Computed values

According to r²SCAN+rVV10, LiInTe2 (P-4m2) has a cell volume per atom of 32 Å³/atom.